Task: estimate the r2SCAN meta-GGA result for Ir2Sn3Ti3 (space group #189).
Answer: relative change in magnetic moment per unit volumetric strain, (dM/M)/(dV/V) 2.85 and inverse volume compressibility 149 GPa

Q: What does r2SCAN meta-GGA give for Sc8PdZn2 (space group C2/m)?
A: The relative change in magnetic moment per unit volumetric strain, (dM/M)/(dV/V) is 2.10 and the inverse volume compressibility is 69.9 GPa.

Task: estimate the r2SCAN meta-GGA result for Co7Ni2Y3 (space group #166).
Answer: relative change in magnetic moment per unit volumetric strain, (dM/M)/(dV/V) 1.13 and inverse volume compressibility 126 GPa

Q: What does r2SCAN meta-GGA give for MnNiRhGa (space group F-43m)?
A: The relative change in magnetic moment per unit volumetric strain, (dM/M)/(dV/V) is 0.36 and the inverse volume compressibility is 182 GPa.

Task: estimate the r2SCAN meta-GGA result for CoMnS3 (space group P-1).
Answer: relative change in magnetic moment per unit volumetric strain, (dM/M)/(dV/V) 0.30 and inverse volume compressibility 46.8 GPa

Task: estimate the r2SCAN meta-GGA result for CoFePtTa (space group #47).
Answer: relative change in magnetic moment per unit volumetric strain, (dM/M)/(dV/V) 1.45 and inverse volume compressibility 239 GPa

Task: estimate the r2SCAN meta-GGA result for SbSnTi6 (space group #200).
Answer: relative change in magnetic moment per unit volumetric strain, (dM/M)/(dV/V) 0.97 and inverse volume compressibility 117 GPa

Q: What does r2SCAN meta-GGA give for O19Os4Sr7 (space group #12)?
A: The relative change in magnetic moment per unit volumetric strain, (dM/M)/(dV/V) is 0.39 and the inverse volume compressibility is 113 GPa.

Task: estimate the r2SCAN meta-GGA result for Ag2Mn2NiS6 (space group #12).
Answer: relative change in magnetic moment per unit volumetric strain, (dM/M)/(dV/V) 0.23 and inverse volume compressibility 34.7 GPa

Task: estimate the r2SCAN meta-GGA result for GeMnNd (space group #129) (remark: 4f moments left out).
Answer: relative change in magnetic moment per unit volumetric strain, (dM/M)/(dV/V) 0.43 and inverse volume compressibility 75.9 GPa

Q: What does r2SCAN meta-GGA give for AgCTi2 (space group #166)?
A: The relative change in magnetic moment per unit volumetric strain, (dM/M)/(dV/V) is 4.13 and the inverse volume compressibility is 131 GPa.

Q: What does r2SCAN meta-GGA give for Ba6In5N (space group #167)?
A: The relative change in magnetic moment per unit volumetric strain, (dM/M)/(dV/V) is 5.92 and the inverse volume compressibility is 28.1 GPa.

Task: estimate the r2SCAN meta-GGA result for FeMoNb6 (space group #139).
Answer: relative change in magnetic moment per unit volumetric strain, (dM/M)/(dV/V) 2.34 and inverse volume compressibility 183 GPa

Task: estimate the r2SCAN meta-GGA result for GaMn8V3 (space group #156).
Answer: relative change in magnetic moment per unit volumetric strain, (dM/M)/(dV/V) 2.08 and inverse volume compressibility 72.3 GPa

Task: estimate the r2SCAN meta-GGA result for Co2SbTe (space group #187).
Answer: relative change in magnetic moment per unit volumetric strain, (dM/M)/(dV/V) 1.30 and inverse volume compressibility 86.2 GPa

Task: estimate the r2SCAN meta-GGA result for Ce3Sn (space group #221).
Answer: relative change in magnetic moment per unit volumetric strain, (dM/M)/(dV/V) 1.81 and inverse volume compressibility 38.3 GPa

Q: What does r2SCAN meta-GGA give for AuCrPd4 (space group #12)?
A: The relative change in magnetic moment per unit volumetric strain, (dM/M)/(dV/V) is 0.54 and the inverse volume compressibility is 166 GPa.

Task: estimate the r2SCAN meta-GGA result for AsFeTi (space group #129).
Answer: relative change in magnetic moment per unit volumetric strain, (dM/M)/(dV/V) 1.18 and inverse volume compressibility 149 GPa

Task: estimate the r2SCAN meta-GGA result for P3Ti5 (space group #193).
Answer: relative change in magnetic moment per unit volumetric strain, (dM/M)/(dV/V) 5.58 and inverse volume compressibility 156 GPa

Q: What does r2SCAN meta-GGA give for InNi2RhSc4 (space group #166)?
A: The relative change in magnetic moment per unit volumetric strain, (dM/M)/(dV/V) is 3.19 and the inverse volume compressibility is 106 GPa.

Task: estimate the r2SCAN meta-GGA result for As2MnRuSr (space group #119).
Answer: relative change in magnetic moment per unit volumetric strain, (dM/M)/(dV/V) 0.54 and inverse volume compressibility 71.7 GPa

Q: What does r2SCAN meta-GGA give for Fe2Zn (space group #164)?
A: The relative change in magnetic moment per unit volumetric strain, (dM/M)/(dV/V) is 0.76 and the inverse volume compressibility is 147 GPa.

Q: What does r2SCAN meta-GGA give for SrNi2Rh (space group R-3m)?
A: The relative change in magnetic moment per unit volumetric strain, (dM/M)/(dV/V) is 8.26 and the inverse volume compressibility is 74.2 GPa.

Q: What does r2SCAN meta-GGA give for GaMn3N (space group #221)?
A: The relative change in magnetic moment per unit volumetric strain, (dM/M)/(dV/V) is 0.78 and the inverse volume compressibility is 105 GPa.

Task: estimate the r2SCAN meta-GGA result for FePd4Zn (space group #123).
Answer: relative change in magnetic moment per unit volumetric strain, (dM/M)/(dV/V) 0.18 and inverse volume compressibility 168 GPa

Task: estimate the r2SCAN meta-GGA result for FeMoPt6 (space group #123).
Answer: relative change in magnetic moment per unit volumetric strain, (dM/M)/(dV/V) 1.05 and inverse volume compressibility 259 GPa

Task: estimate the r2SCAN meta-GGA result for In4MnPd5 (space group #123).
Answer: relative change in magnetic moment per unit volumetric strain, (dM/M)/(dV/V) 0.29 and inverse volume compressibility 134 GPa

Q: What does r2SCAN meta-GGA give for Mn3Pd12Sb (space group #123)?
A: The relative change in magnetic moment per unit volumetric strain, (dM/M)/(dV/V) is 0.18 and the inverse volume compressibility is 163 GPa.

Task: estimate the r2SCAN meta-GGA result for EuTl2 (space group #194).
Answer: relative change in magnetic moment per unit volumetric strain, (dM/M)/(dV/V) 0.01 and inverse volume compressibility 35.4 GPa

Q: What does r2SCAN meta-GGA give for Al2NiPtTi2 (space group #187)?
A: The relative change in magnetic moment per unit volumetric strain, (dM/M)/(dV/V) is 1.99 and the inverse volume compressibility is 154 GPa.

Task: estimate the r2SCAN meta-GGA result for CoIrLa (space group #12).
Answer: relative change in magnetic moment per unit volumetric strain, (dM/M)/(dV/V) 1.23 and inverse volume compressibility 126 GPa

Task: estimate the r2SCAN meta-GGA result for AsCrNdO (space group #129) (remark: 4f moments left out).
Answer: relative change in magnetic moment per unit volumetric strain, (dM/M)/(dV/V) 0.64 and inverse volume compressibility 80.9 GPa